Task: estimate the r²SCAN+rVV10 result for the tetragonal Zn5Te4Se(312) surface (I-4).
Answer: surface energy 0.46 J/m2

Task: estimate the r²SCAN+rVV10 result for the (10-11) surface of CdSe (P63mc) (remark: may be polar).
Answer: surface energy 0.69 J/m2